{"compound": "Mg5Ag2Zn", "space_group": "Pbam", "method": "r²SCAN", "electronic density of states near the Fermi level (within about 0.4 eV) [states/eV per atom]": 0.279}
{"compound": "Ti10Ga6N", "space_group": "P-31m", "system": "Sn substituting for Ti (site 1 of 3), substitution level 1/20", "method": "GGA-PBEsol", "electronic density of states near the Fermi level (within about 0.4 eV) [states/eV per atom]": 0.900}
{"compound": "Ba2AuSn3", "space_group": "Fmmm", "method": "N12", "electronic density of states near the Fermi level (within about 0.4 eV) [states/eV per atom]": 0.441}
{"compound": "Mg3Zr", "space_group": "P4/mmm", "system": "neutral Mg interstitial, 32 atoms per supercell", "method": "r²SCAN", "electronic density of states near the Fermi level (within about 0.4 eV) [states/eV per atom]": 0.532}